DFT results

Formula, Space group, System, Theory, ²⁷Al quadrupolar coupling constant [MHz], η_EFG, Integrated spin magnetization in the atom's Voronoi volume [electrons], PAW-sphere s spin population of the atom [electrons], Integrated p spin density inside the atomic PAW sphere [electrons], Integrated d spin density inside the atomic PAW sphere [electrons]
alpha-Al2O3, R-3c, "C on O's site next to N on O's site, charge +2, spin 1/2, about C1 symmetry, nucleus: Al with 5 O at 1.84 to 1.99 Å and 1 C at 2.15 Å, 2.15 Å from the atom with the most spin", DFT-HSE06, 4.93, 0.06, 0.032, 0.004, 0.011, 0.008